First-principles data

Crystal & Space group & Theory & Enthalpy of mixing ΔH_mix from the R-3 end members GaInO₃ and GaScO₃ [meV per atom] \\
\hline
InScGa₂O₆ & R3 & DFT-PBE & 5.002 \\